DFT results

1. bare MgO(100), surface Mg atom (bonded to 5 O, and to F of the adsorbate; level with the adsorbate-free surface's top heavy atom; one of 2 alike) beside intact adsorbed CF2, coverage 0.71 per nm²: r2SCAN on r2SCAN+rVV10 geometries (remark: at best metastable, as a reacted form is lower) Bader charge of Mg (ground state) 1.69 e, Bader charge of Mg (with the core hole, counting its charge) 2.29 e